Calculations on Ag2InGaS4 (I-42m) (temperature: 50) with HSE06 yield a lattice thermal conductivity in its best direction at 50 K by the Boltzmann equation in HSE06 of 17.98 W/(m K), a mean lattice thermal conductivity with one isotope of each element at 50 K by the Boltzmann equation in HSE06 of 18.50 W/(m K), a share of the heat-carrying phonons' scattering that is by four-phonon collisions at 50 K by the Boltzmann equation in HSE06 of 7.3 %, a free path beyond which half of the heat is carried at 50 K by the Boltzmann equation in HSE06 of 509.4 nm, a lattice thermal conductivity along a at 50 K by the Boltzmann equation in HSE06 of 17.98 W/(m K) and a lattice thermal conductivity along b at 50 K by the Boltzmann equation in HSE06 of 17.98 W/(m K).